PbS$_{2}$Sc(10-14) (space group R-3m, rhombohedral)
functional: r2SCAN
remark: perhaps lowered by a distortion
surface energy σ: 0.31 J m⁻²

Rb3AsSe4 (space group Pnma), (001) surface
functional: r2SCAN
surface energy σ: 0.20 J m⁻²

Li$_{2}$Mo$_{3}$Te$_{4}$(001) (space group P-1, triclinic)
functional: r2SCAN+rVV10
surface energy σ: 0.48 J m⁻²

Tl2WO4 (space group P-3m1), (0001) surface
functional: r2SCAN+rVV10
remark: may be polar
surface energy σ: 0.49 J m⁻²

AlInO$_{3}$(10-11) (space group R-3, rhombohedral)
functional: r2SCAN
surface energy σ: 1.50 J m⁻²

LiCrF6 (space group P-1), (012) surface
functional: r2SCAN+U+rVV10
surface energy σ: 0.18 J m⁻²

O$_{13}$Pb$_{4}$Ta$_{2}$Ti$_{2}$(100) (space group C222$_{1}$, orthorhombic)
functional: r2SCAN
surface energy σ: 0.72 J m⁻²

InMgS$_{4}$Sc(211) (space group P4$_{1}$22, tetragonal)
functional: r2SCAN+rVV10
surface energy σ: 0.83 J m⁻²

Ge$_{2}$Lu(111) (space group Cmcm, orthorhombic)
functional: r2SCAN
surface energy σ: 0.88 J m⁻²

CuGa$_{2}$Ta(101) (space group P4/mmm, tetragonal)
functional: r2SCAN
surface energy σ: 1.79 J m⁻²

Bi$_{2}$Na$_{6}$O(10-1) (space group C2/c, monoclinic)
functional: r2SCAN+rVV10
surface energy σ: 0.40 J m⁻²

Hf$_{2}$O$_{10}$Pb$_{3}$(120) (space group Pca2$_{1}$, orthorhombic)
functional: r2SCAN
surface energy σ: 1.32 J m⁻²